First-principles data

With WC, we obtain for Zn3Cd5SeTe7 in Pmm2 (remark: doubtful: it includes the strain energy of another functional's geometry) a ΔH_mix relative to Zn8SeTe7 (Pmm2) and Cd8SeTe7 (Pmm2) of 8.798 meV per atom.